Na2Ge2Se5 (Cmcm) by hybrid DFT (HSE06) → calculated band gap 2.61 eV
Fe5Al3 (Pmmm) by DFT (r2SCAN) → largest atomic moment 2.75 μB, magnetisation 1.39 T, size of the spin polarisation at Fermi level 23 %, lead of parallel spins over the best other order 57.4 meV per magnetic atom
TlBa2SmO5 (Pnma) by DFT (r2SCAN) → volume 19.1 Å³/atom
KCa7GaSn6Te7O42 (P3) by r²SCAN+U, scaled to measurement → energy of Mn²⁺'s emission from r2SCAN+U 1.85 eV
Cs2La2ThTi2O10 (I4/mmm) by DFT (r2SCAN) → calculated band gap 2.15 eV
ordered V4Ge0.5Si4.5As3 (P4mm) by DFT (r2SCAN) → volume 14.2 Å³/atom
Cs2KSc9Hf6N18 (P-31m) by DFT (r2SCAN) → shear modulus 103 GPa, Young's modulus 256 GPa
YPt7Si6 (R-3m) by DFT (r2SCAN) → volume 17.7 Å³/atom
ZnGaPS (R3m), point defect Cu_Zn by r²SCAN, against HSE06's band edges → defect's deepest level, from the nearer band edge 0.69 eV, height of Cu's acceptor level above the valence-band top 0.69 eV
GaSnF7 (P21), (001) surface by band alignment in G0W0 (on r²SCAN's bands) → ionisation energy by G0W0 14.73 eV, electron affinity by G0W0 at the most stable face 7.18 eV
BiB2Se4 (P4/nnc) by hybrid DFT (HSE06) → calculated band gap 2.54 eV
BeGaAsTe (R3m) by DFT (r2SCAN) → formation energy -0.45 eV/atom
BaSc2Se4 (Pnma) by hybrid DFT (HSE06) → calculated band gap 1.75 eV
NaPaSb2 (R-3m) by hybrid DFT (HSE06) → calculated band gap 1.29 eV
V3TcO6 (R3) by r²SCAN+U → formation energy -2.27 eV/atom
ScHfZn4 (F-43m) by DFT (r2SCAN) → formation energy -0.31 eV/atom